According to DFT (r2SCAN), the Ir-Zn compound IrZn<sub>3</sub> (P6<sub>3</sub>/mmc) has a color coordinate L* of 81, a CIELAB red-green coordinate a* of -3, a b* of 7 and a chroma in the CIE L*a*b* colour space of 7.

According to DFT (r2SCAN), Zr6TiAl5 (Immm) has a Zr 4d contribution to N(E<sub>F</sub>) in states per eV per Zr atom of 0.92, a Ti 3d contribution to N(E<sub>F</sub>) in states per eV per Ti atom of 0.97 and an Al 3p contribution to N(E<sub>F</sub>) in states per eV per Al atom of 0.23.